Computed values

We ran r2SCAN+rVV10 on the (100) Mn2VO5 surface [C2/c] and found that its surface energy σ is 0.9 J/m2.
When the (001) VSCl surface [Pmmn] is calculated with r2SCAN+D4, the surface energy σ is 0.1 J/m2.
We ran DFT (r2SCAN) on the (111) V2Rh5Ge surface [P4/mmm] and found that its surface energy σ is 2.2 J/m2.
We ran DFT (r2SCAN) on the (01-12) surface of hexagonal elpasolite Cs2NaAlF6 [R-3m] and found that its surface energy σ is 0.3 J/m2.